{"compound": "an adatom of F on free-standing monolayer WSe2 (2H) under 2% biaxial compression", "method": "HSE06 hybrid DFT", "remark": "such sites, shapes and spins missed their lab check", "height of the F atom above the sheet's outer atomic plane (charge 0) [Å]": 1.78, "Bader charge of the F atom (charge 0) [e]": -0.60, "net spin moment (charge -1) [μB]": 0.0, "distance from the F atom to its nearest neighbour, Se (charge -1) [Å]": 2.54, "height of the F atom above the sheet's outer atomic plane (charge -1) [Å]": 1.75, "Bader charge of the F atom (charge -1) [e]": -0.80}
{"compound": "cubic RuSi", "space_group": "Pm-3m", "system": "biaxial tension, εxx = εyy, σzz = 0, z ⊥ (110)", "method": "r2SCAN meta-GGA", "remark": "run without spin, though a magnetic state lies lower at the highest stress; past the first instability in r2SCAN", "shortest Si-Si distance (among the unstrained crystal's neighbours, at the highest stress) [Å]": 2.96, "longest Si-Si distance (among the unstrained crystal's neighbours, at the highest stress) [Å]": 3.26}
{"compound": "initially bare anatase TiO2(001), after adsorbing 7.0 HBr per nm²", "system": "1.28 nm² cell", "method": "HSE06//r²SCAN+rVV10", "remark": "a rebuilt layer, which a real surface needn't reach; the starting surface has a lower form", "highest occupied level of the slab's upper half (relative to vacuum) [eV]": -8.12, "lowest unoccupied level of the slab's upper half (relative to vacuum) [eV]": -5.03}
{"compound": "the reaction IrO(Cp)* → Ir(Cp)* + O* on Ir(100)", "method": "harmonic transition-state theory on r²SCAN+rVV10//rev-vdW-DF2", "remark": "the same calculation in rev-vdW-DF2 missed its lab check on barriers", "log10 of the backward rate constant in s⁻¹ (300 °C, per site at unit coverages)": 3.9}
{"compound": "a shorted capacitor of polar (Pca21) Hf0.5Zr0.5O2 (001) between Ti-ended TiN(111) electrodes", "system": "8 cation planes thick, ordered alloy, rock-salt TiN strained to fit the film, single domain, polarization counted from cubic fluorite, with Sn in place of all the outermost cations at its top interface", "method": "PBEsol on r²SCAN+rVV10 geometries", "remark": "not checked against measurements; an interface reacted; such voltages were far off in lab checks, mostly with the wrong sign", "built-in voltage (top electron barrier minus bottom, at zero displacement field) [V]": 1.53}
{"compound": "GaN", "system": "Mg_Ga-As_N associate, charge 0, spin 1/2, about C3v symmetry, nucleus: Ga with 4 N at 1.94 to 1.95 Å, 4.64 Å from the atom with the most spin, mean of 6 alike", "method": "PBEsol on HSE06 geometries", "quadrupole coupling eQVzz/h of ⁶⁹Ga [MHz]": 2.45, "net spin on the atom (in its Voronoi cell) [electrons]": 0.002}
{"compound": "clean (110)-oriented GaP surface", "system": "reaction Be (adatom) + Ga (top layer) → Be (top layer) + Ga (adatom) (an adatom's exchange into the top layer), in-plane supercell area 1.25 nm²", "method": "transition-state theory on rev-vdW-DF2//r²SCAN+rVV10", "remark": "not checked against measurements", "log10 of the rate constant of crossing the barrier in s⁻¹ (400 °C)": 10.0, "log10 of the rate constant of crossing the barrier in s⁻¹ (550 °C)": 10.5, "log10 of the rate constant of crossing the barrier in s⁻¹ (700 °C)": 10.9}
{"compound": "titanium interstitial in amorphous AlN", "system": "q = 0, average of the lowest-energy sites of the cells", "method": "DD-PBE0 on r²SCAN geometries", "remark": "not checked against measurements; a learned potential made the glass", "solution energy (against a free Ti atom) [eV]": -3.52}
{"compound": "clean Si(111)-2×2 with adatoms", "system": "band of the antisymmetric Ge-H stretch of GeH3 bonded to Si (4 modes per cell) at the reacting site after the step Ge2H6(g) → GeH3* + GeH3* (at an adatom and the nearest rest atom (bare Si and bare Si)), 1.5 nm² per periodic cell", "method": "r²SCAN+rVV10", "remark": "the product may have lower forms", "mean length of the stretching bonds [Å]": 1.530, "Cartesian force constant between the bond's two atoms (along the bond) [eV/Å²]": 15.6}
{"compound": "CH2CH2OH adsorbed on Ru(0001) precovered with 1.3 cod per nm²", "system": "1.59 nm² cell, cod: 1,5-cyclooctadiene", "method": "rev-vdW-DF2", "remark": "this method missed its lab check on clean surfaces; the clean surface's cell may differ in width", "change in adsorption energy from the clean surface (positive if weaker) [eV]": 0.24}
{"compound": "amorphous In-Ga oxide (In:Ga = 1:2)", "system": "O atom (bonded to 1 In and 2 Ga; 2.86 Å from the defect) at an O vacancy holding one H (charge +1; as H on metal; the missing O was bonded to 3 Ga; nearest metals Ga at 1.7 Å, Ga at 1.9 Å, Ga at 2.2 Å, In at 3.2 Å and Ga at 3.7 Å)", "method": "r2SCAN meta-GGA", "remark": "not checked against measurements; a learned potential made the glass; includes a lasting rearrangement of the glass; without the cell's charged background, about 0.2 eV higher per unit of positive charge; with the core hole its sign may differ", "initial-state O 1s binding-energy shift (relative to its element's mean in the defect-free film) [eV]": 0.14, "initial-state O 1s binding-energy shift (relative to the same atom without the defect) [eV]": -0.03}
{"compound": "aqueous conversion of [Sc(C6H4O2)(OH)(H2O)3] (octahedral, singlet, ligand bound by 2 phenolic O) to [Sc(C6H4O2)(OH)(H2O)4] (pentagonal bipyramidal, singlet, ligand bound by 2 phenolic O)", "system": "balanced by liquid water; ligand, in any protonation state: catecholate", "method": "ωB97M-V/SMD//B3LYP-D4 with 12 explicit outer waters and a learned potential's vibrations", "remark": "not checked against measurements; unsure by about 10 kJ/mol", "standard Gibbs energy change at 25 °C [kJ/mol]": 4.0}
{"compound": "polar orthorhombic (Pca21) Hf0.5Zr0.5O2 with N on 3.12% of the anion sites and compensating vacancies on 1.56% of the O sites", "system": "clamped to the polar phase's (001) plane at -2% biaxial strain, in its own lowest orientation, one quasi-random Hf16Zr16O61N2 cell", "method": "HSE06 on r²SCAN+rVV10 geometries", "remark": "not checked against measurements", "energy relative to the polar Pca21 film [meV per formula unit]": -29.1}
{"compound": "adsorbed MoBr4 reacting with adsorbed Si to give adsorbed MoBr3 plus adsorbed SiBr on the Si-terminated (110) surface of Mo3Si precovered with 17.7 Si per nm²", "system": "slab cell with a surface area of 1.35 nm²", "method": "rev-vdW-DF2", "remark": "this method missed its lab check on clean surfaces' barriers; the surface itself rearranges; an adsorbed state may be short-lived; the barrier may be too high, as the path starts above the reactants' lowest state; the search may have missed a lower arrangement of the layer; a lower path, on which other bonds change too, may exist; the barrier may be too low, as DFT didn't follow the whole path; DFT didn't follow the whole path", "reverse activation barrier from the separately adsorbed products [eV]": 2.36}
{"compound": "Zn on Si's site near the interface of amorphous SiO2 on amorphous InGaZnO4", "system": "2.1 Å into the amorphous SiO2 from interface 2, at a site bonded to 4 O, Fermi level at the VBM of amorphous InGaZnO4, against hcp Zn and Si", "method": "r2SCAN meta-GGA", "remark": "one site in one model; includes a wider rearrangement of the stack; not converged with the cell's size; not checked against measurements", "formation energy (charge +1) [eV]": 9.04, "formation energy (charge 0) [eV]": 7.47, "formation energy (charge -1) [eV]": 8.28, "formation energy (charge -2) [eV]": 9.35}
{"compound": "Rh", "space_group": "Fm-3m", "system": "step along [001] on the (110) surface, unreconstructed, one layer high, from the vicinal (320) surface with terraces 6.7 Å wide, for the Rh atom with 9 neighbours within 3.20 Å", "method": "DFT (PBEsol)", "outward displacement from the bulk site (normal to the vicinal surface) [Å]": -0.04, "mean change in its bond lengths from the bulk [%]": -0.9, "centre of its occupied d states (relative to the Fermi level) [eV]": -2.62}
{"compound": "ZrO2 with the monoclinic P21/c structure and dual cation substitution by Zn (6.25%) and W (6.25%)", "system": "zero stress, one Zr28Zn2W2O64 special quasirandom structure (SQS)", "method": "DFT-LDA", "remark": "not checked against measurements", "mean optical permittivity": 5.46}
{"compound": "InN", "space_group": "P63mc", "system": "wurtzite structure, in tension along [0001], other stresses relaxed", "method": "r2SCAN meta-GGA", "volume change (at 20% tensile strain) [%]": 15.7}
{"compound": "cubic Y2O3", "space_group": "Ia-3", "system": "Ca on Y's site next to Si on Y's site, in its lowest form at each charge", "method": "HSE06 hybrid DFT", "remark": "the supercell may bias an open shell's anisotropy; not checked against measurements", "lowest principal value of the elastic dipole (positive if it expands the crystal) (charge +1, Fermi level at the valence band top) [eV]": -10.2, "middle principal value of the elastic dipole (positive if it expands the crystal) (charge +1, Fermi level at the valence band top) [eV]": -7.6, "highest principal value of the elastic dipole (positive if it expands the crystal) (charge +1, Fermi level at the valence band top) [eV]": -4.7}
{"compound": "InAl3As4", "space_group": "P-43m", "system": "Si on As's site, an ordered alloy, with the pure elements as reservoirs", "method": "r²SCAN with HSE06 band edges", "remark": "not checked against measurements", "formation energy with Fermi level in mid gap [eV]": 1.74, "most stable charge with Fermi level in mid gap [e]": -1}
{"compound": "gaseous TeMe(NHtBu)", "system": "name: (tert-butylamido)(methyl)tellurium", "method": "binary-encounter-Bethe (BEB) theory on Hartree-Fock orbitals with an ωB97M-V threshold", "remark": "this method missed its lab check", "peak total electron-impact ionization cross section [Å²]": 20.9}
{"compound": "initially bare TiN(100), after 11.2 exchanges per nm² of N for 2 O", "system": "one impact of a neutral 25 eV Ar atom, incident along the normal, aimed at a point 0.1 Å from the highest Ti atom, on a line that passes 0.10 Å from Ti at the top and 1.69 Å from O 0.4 Å above the top, slab at 0 K, at the moment of the greatest force on the projectile", "method": "r²SCAN molecular dynamics", "remark": "one trajectory, not a mean", "force on the projectile [eV/Å]": 54.2, "distance from the projectile to the nearest Ti atom [Å]": 1.53, "depth of the projectile (below the host's highest atom, negative above it) [Å]": -1.42, "kinetic energy of the projectile [eV]": 5.23}
{"compound": "adsorbate-free wurtzite-structure ZnO(10-10)", "system": "ordered monolayer of the phosphonic acid C12H11O3P (R-PO(OH)2 → RPO3H* + H*, R = biphenyl-4-yl, H* on a surface anion), coverage 2.98 molecules nm⁻², 1 per surface cell", "method": "rev-vdW-DF2", "remark": "this kind of calculation missed its lab check; such changes were mostly too negative", "change in work function on coating (the step in the vacuum level, with no band bending) [eV]": -0.55}
{"compound": "α-BeO", "system": "Li_Be-B_Be associate, ground-state structure at each charge state q", "method": "HSEsol", "remark": "not checked against measurements", "lowest principal value of the elastic dipole (positive if it expands the crystal) (charge 0) [eV]": 1.0, "middle principal value of the elastic dipole (positive if it expands the crystal) (charge 0) [eV]": 2.0, "highest principal value of the elastic dipole (positive if it expands the crystal) (charge 0) [eV]": 4.0}
{"compound": "MgZnSe2", "space_group": "P-4m2", "system": "Hf on Mg's site, an ordered alloy", "method": "DD-RSH-CAM", "distance from the Hf atom to its nearest neighbour, Se (charge +2) [Å]": 2.53, "displacement of the Hf atom from the lattice site (charge +2) [Å]": 0.00, "distance from the Hf atom to its nearest neighbour, Se (charge +1) [Å]": 2.57, "displacement of the Hf atom from the lattice site (charge +1) [Å]": 0.01, "distance from the Hf atom to its nearest neighbour, Se (charge 0) [Å]": 2.54, "displacement of the Hf atom from the lattice site (charge 0) [Å]": 0.40}
{"compound": "Mo(110) (clean surface)", "system": "C atom (bonded to H and 2 C, and to Mo of the surface; C-C 1.44 to 1.47 Å, C-surface Mo 2.17 Å; one of 3 alike) of intact adsorbed NiCp2, adsorbate coverage of 0.89 per nm²", "method": "PBEsol ΔSCF on r²SCAN+rVV10 geometries", "remark": "not checked against measurements; partly dissociated, with a bond stretched by over 18%; at best metastable, as a reacted form is lower", "core-level C 1s binding-energy shift (relative to C bonded to 4 H in gaseous CH4, after adding the adsorbate-free surface's work function) [eV]": -2.06}
{"compound": "wurtzite Al0.75Sc0.25N with Si on 6.25% of the cation sites and compensating vacancies on 2.08% of the cation sites", "system": "(0001) film at 0% biaxial strain, one quasi-random Al32Sc12Si3N48 cell, uniform polarization reversal through the layered hexagonal structure", "method": "r²SCAN+rVV10", "volume per cation site (at the transition state) [Å³]": 20.09, "c/a ratio (at the transition state)": 1.400, "calculated band gap (at the transition state) [eV]": 2.2}
{"compound": "CuAu-I ordered InGaAs2", "space_group": "P-4m2", "system": "Cu on Ga's site, net spin 1 μB at charge -1 and 0 μB at charge -2", "method": "HISS + one-dimensional multiphonon theory with HSE06 coupling", "remark": "other routes probably dominate; such values missed their lab check badly, and real capture can be far faster", "direct multiphonon capture cross-section at 300 K (electron capture at charge -1) [cm²]": 2e-22}
{"compound": "am-InGaZnO4 with a surface OH concentration of 6.9 per nm²", "system": "surface O atom (bonded to Ga, and to Mo of the adsorbate; 1.3 Å below the adsorbate-free surface's top heavy atom; one of 2 alike) beside the adsorbed product of the step O-H* + O-MoF5* → (O)2MoF4* + HF (earlier: MoF6 binds at O-H and loses F as HF), adsorbate coverage of 0.86 per nm²", "method": "r²SCAN ΔSCF on r²SCAN+rVV10 geometries", "remark": "its lab check passed, but had no case like this; one small patch, and a learned potential made the glass; the surface is metastable, as it has a lower form; the product may have lower forms", "initial-state part of the O 1s shift (relative to the substrate's own line) [eV]": 1.67}
{"compound": "gaseous Si(NMe2)3(OEt)", "system": "name: tris(dimethylamino)(ethoxy)silane", "method": "G0W0@ωB97X-D3(BJ)//ωB97X-D3(BJ)", "remark": "not checked against measurements", "binding energy of occupied level 17 (counted from the highest, with levels of like energy grouped) [eV]": 20.1, "binding energy of occupied level 18 (counted from the highest, with levels of like energy grouped) [eV]": 21.1, "binding energy of occupied level 19 (counted from the highest, with levels of like energy grouped) [eV]": 22.7, "binding energy of occupied level 20 (counted from the highest, with levels of like energy grouped) [eV]": 23.9, "binding energy of occupied level 21 (counted from the highest, with levels of like energy grouped) [eV]": 27.5, "binding energy of occupied level 22 (counted from the highest, with levels of like energy grouped) [eV]": 30.7}
{"compound": "SiBrI* scission to SiI* + Br* on Si-terminated ZrSi2 (021) (axis convention c < a < b)", "method": "rev-vdW-DF2", "Br-Si distance in the transition state (breaking bond) [Å]": 3.13, "magnitude of the transition state's imaginary frequency (rigid slab) [cm-1]": 25, "net Bader charge on the adsorbate in the transition state [e]": -0.82, "zero-point correction to the forward barrier [eV]": -0.01}
{"compound": "(01-12) surface of InF3", "system": "ligand transfer F* + SiCl(CH3)3 → Cl* + SiF(CH3)3, which hands Cl to a top In atom (originally bonded to 6 F), 1.17 nm² slab cell", "method": "RPBE//r²SCAN+rVV10", "remark": "r2SCAN+rVV10 missed its lab check on barriers", "activation barrier (from the adsorbed state) [eV]": 0.42, "transition-state energy (relative to the separated reactants) [eV]": 0.75, "reverse barrier (from the adsorbed products) [eV]": 1.11}